Zn2LaBaSi2 (space group P-3m1)
functional: r2SCAN meta-GGA
net magnetic moment: 0.00 μB per atom